DFT results

the gas-phase reaction InI3 + NH3 → InI2(NH2) + HI was studied in PBE0-D3(BJ) (remark: not checked against measurements), where its reaction enthalpy at 298 K equals 129.3 kJ/mol and its reaction entropy at 298 K and 1 bar equals 18 J/(mol K).
the gas-phase reaction Al(CH3CH(CH3)O)Cl2 → Al(CH3CHO)Cl2 + CH3 was studied in CCSD(T)//PBE0-D3(BJ) (remark: not checked against measurements), where its reaction enthalpy at 298 K equals 367.4 kJ/mol.
Within r²SCAN+rVV10//PBE0-D3(BJ), the gas-phase reaction cyclo[CH(SiH3)CHCHCHCH] → cyclo[C(SiH2)CHCHCHCH] + H2 (remark: not checked against measurements) is found to have a reaction enthalpy at 298 K of 179.6 kJ/mol.
the gas-phase reaction Ir(Me-amd)(CO)2 + H2 → IrH(CO)2 + HMe-amd (Me-amd: N,N'-dimethylacetamidinato) was studied in ωB97M-V//PBE0-D3(BJ) (remark: not checked against measurements), where its reaction enthalpy at 298 K equals 165.4 kJ/mol, its Gibbs energy of reaction at 298 K and 1 bar equals 145 kJ/mol, its Gibbs energy of reaction at 500 K and 1 bar equals 128 kJ/mol and its Gibbs energy of reaction at 700 K and 1 bar equals 111 kJ/mol.
Within ωB97M-V//PBE0-D3(BJ) in PySCF, the gas-phase reaction Al(Me-amd)Cl2 → Al(Me-amd)Cl + Cl (Me-amd: N,N'-dimethylacetamidinate) (remark: not checked against measurements) is found to have a reaction enthalpy at 298 K of 531.3 kJ/mol.
the gas-phase reaction HfCl3(OEt) → HfCl3(OH) + C2H4 was studied in PBE0-D3(BJ) (remark: not checked against measurements), where its reaction enthalpy at 298 K equals 84.3 kJ/mol and its reaction entropy at 298 K and 1 bar equals 156 J/(mol K).
the gas-phase protolysis Si(CH3)3(N(CH3)2) + HCl → SiCl(CH3)2(N(CH3)2) + CH4 was studied in r²SCAN-D4//ωB97X-D3(BJ), where its reaction enthalpy at 298 K equals -126.2 kJ/mol.
Within RPBE//PBE0-D3(BJ), the gas-phase reaction SiI3CH3 → CH3 + SiI3 (remark: not checked against measurements) is found to have a reaction enthalpy at 298 K of 295.2 kJ/mol.
Within r²SCAN-D4//PBE0-D3(BJ), the gas-phase reaction AlH2(hmds) → AlH + SiMe3(NHSiMe3) (hmds: bis(trimethylsilyl)amido) (remark: not checked against measurements) is found to have a reaction enthalpy at 298 K of 233.5 kJ/mol.
the gas-phase reaction Zr(NHEt)(NMe2)3 → ZrH(NMe2)3 + HN=CHMe was studied in ωB97M(2)//PBE0-D3(BJ) (remark: not checked against measurements), where its reaction enthalpy at 298 K equals 178.9 kJ/mol.
the gas-phase reaction Nb((CH3)3CN)(N(CH3)2)3 → Nb(N(CH3)2)3 + (CH3)3CN was studied in optB88-vdW//PBE0-D3(BJ) (remark: not checked against measurements; a species has a lower, rearranged form), where its reaction enthalpy at 298 K equals 562.0 kJ/mol.
the gas-phase reaction Al(C2H5)2(dmap) → Al(CH3N(CH3)CHCH(CH3)O)(C2H5) + C2H6 (dmap: 1-dimethylamino-2-propoxide) was studied in CCSD(T)//PBE0-D3(BJ) (remark: not checked against measurements), where its reaction enthalpy at 298 K equals 157.8 kJ/mol.
the gas-phase reaction TiCp2Cl2 + NH3 → TiCp2Cl(NH2) + HCl was studied in ωB97M-V//PBE0-D3(BJ) (remark: not checked against measurements), where its reaction enthalpy at 298 K equals 81.4 kJ/mol, its Gibbs energy of reaction at 298 K and 1 bar equals 82 kJ/mol, its Gibbs energy of reaction at 500 K and 1 bar equals 82 kJ/mol and its Gibbs energy of reaction at 700 K and 1 bar equals 81 kJ/mol.
Within optB88-vdW//PBE0-D3(BJ), the gas-phase reaction CH2CCHC(CH2)OH → CH2CCHC(CH2)O + H (remark: not checked against measurements) is found to have a reaction enthalpy at 298 K of 340.6 kJ/mol.
the gas-phase reaction Te(NEt2)2 + H2O → Te(NEt2)(OH) + HNEt2 was studied in PBE0-D3(BJ) (remark: not checked against measurements), where its reaction enthalpy at 298 K equals 1.1 kJ/mol and its reaction entropy at 298 K and 1 bar equals 39 J/(mol K).
Within PBE0-D3(BJ), the gas-phase reaction Si3H8 + NH3 → SiH2(SiH3)(NH2) + SiH4 (remark: not checked against measurements) is found to have a reaction enthalpy at 298 K of -20.4 kJ/mol and a reaction entropy at 298 K and 1 bar of 0 J/(mol K).
gas-phase silyl group transfer between HfCl₄ and SiH₄ producing Hf(SiH₃)Cl₃ and HCl was studied in PW6B95-D3(BJ)//ωB97X-D3(BJ) (remark: not checked against measurements), where its reaction enthalpy at 298 K equals 198.3 kJ/mol.
Within PBE0-D3(BJ)//ωB97X-D3(BJ), the gas-phase reaction HfCpCl3 + Si(OH)2(OSiH3)2 → Hf(OSi(OH)(OSiH3)2)Cl3 + CpH (second reactant: a molecular model of a geminal silanol; surface modeled: silica) (remark: not checked against measurements; the new group bends back onto the metal, which a surface may not allow) is found to have a reaction enthalpy at 298 K of 7.9 kJ/mol.
Within r²SCAN-D4//PBE0-D3(BJ), the gas-phase reaction InH2(tBu) → InH3 + Me2C=CH2 (remark: not checked against measurements) is found to have a reaction enthalpy at 298 K of 69.4 kJ/mol.
the gas-phase reaction Ti(OEt)4 + H2 → TiH(OEt)3 + EtOH was studied in r²SCAN-D4//PBE0-D3(BJ) (remark: not checked against measurements), where its reaction enthalpy at 298 K equals 150.3 kJ/mol.
Within ωB97M-V//PBE0-D3(BJ), the gas-phase reaction NbI5 + H2O → NbI4(OH) + HI (remark: not checked against measurements) is found to have a reaction enthalpy at 298 K of -15.3 kJ/mol, a Gibbs energy of reaction at 298 K and 1 bar of -20 kJ/mol, a Gibbs energy of reaction at 500 K and 1 bar of -24 kJ/mol and a Gibbs energy of reaction at 700 K and 1 bar of -29 kJ/mol.
Within RPBE//PBE0-D3(BJ), the gas-phase reaction SiBr2(CH3)2 → C2H6 + SiBr2 (remark: not checked against measurements) is found to have a reaction enthalpy at 298 K of 159.4 kJ/mol.
the gas-phase reaction ReF6 + H2O → ReF5(OH) + HF was studied in r²SCAN-D4//PBE0-D3(BJ) (remark: not checked against measurements; spin-orbit coupling is treated only roughly), where its reaction enthalpy at 298 K equals 5.7 kJ/mol.
the gas-phase reaction WHF3 → WF2 + HF was studied in ωB97M-V//PBE0-D3(BJ) (remark: not checked against measurements; spin-orbit coupling is treated only roughly; a ground state's spin is unsure), where its reaction enthalpy at 298 K equals 233.0 kJ/mol, its Gibbs energy of reaction at 298 K and 1 bar equals 201 kJ/mol, its Gibbs energy of reaction at 500 K and 1 bar equals 181 kJ/mol and its Gibbs energy of reaction at 700 K and 1 bar equals 162 kJ/mol.
Within CCSD(T)//PBE0-D3(BJ), the gas-phase reaction Ni(dmap)2 + HF → NiF(dmap) + Hdmap (dmap: 1-dimethylamino-2-propoxo) (remark: not checked against measurements; a ground state's spin is unsure) is found to have a reaction enthalpy at 298 K of 95.2 kJ/mol.
the gas-phase reaction BH2(NiPr2) → BH3 + iPrN=CMe2 was studied in r²SCAN-D4//PBE0-D3(BJ) (remark: not checked against measurements), where its reaction enthalpy at 298 K equals 229.2 kJ/mol.
Within ωB97M-V//ωB97X-D3(BJ), the gas-phase reaction SiCl(CH3)3 + Si(OH)(OSiH3)3 → Si(CH3)3(OSi(OSiH3)3) + HCl (second reactant: a molecular model of a lone silanol; surface modeled: silica) (remark: not checked against measurements) is found to have a reaction enthalpy at 298 K of -20.6 kJ/mol, a Gibbs energy of reaction at 100 °C and 1 bar of -3.1 kJ/mol, a Gibbs energy of reaction at 200 °C and 1 bar of 2.4 kJ/mol, a Gibbs energy of reaction at 300 °C and 1 bar of 8.0 kJ/mol and a Gibbs energy of reaction at 400 °C and 1 bar of 13.6 kJ/mol.
the gas-phase reaction MoF6 + Si(CH3)(OSiH3)3 → Mo(CH3)F5 + SiF(OSiH3)3 (second reactant: a molecular model of a methyl; surface modeled: a low-k organosilicate) was studied in r²SCAN-D4//ωB97X-D3(BJ) (remark: not checked against measurements), where its reaction enthalpy at 298 K equals -5.2 kJ/mol.
Within r²SCAN-D4//PBE0-D3(BJ), the gas-phase reaction Zn(iPr-amd)(C2H5) → Zn(iPr-amd) + C2H5 (iPr-amd: N,N'-diisopropylacetamidinate) (remark: not checked against measurements) is found to have a reaction enthalpy at 298 K of 260.5 kJ/mol.
Within ωB97M(2)//PBE0-D3(BJ), the gas-phase reaction SiMe3Cl + H2O → SiMe2Cl(OH) + CH4 is found to have a reaction enthalpy at 298 K of -104.2 kJ/mol.
the gas-phase reaction Mo(OiPr)6 → Mo(OH)(OiPr)5 + propene was studied in ωB97M(2)//PBE0-D3(BJ) (remark: not checked against measurements), where its reaction enthalpy at 298 K equals 78.4 kJ/mol.
the gas-phase reaction ZnH2 → Zn + H2 was studied in PBE0-D3(BJ) (remark: not checked against measurements), where its reaction enthalpy at 298 K equals -6.5 kJ/mol and its reaction entropy at 298 K and 1 bar equals 91 J/(mol K).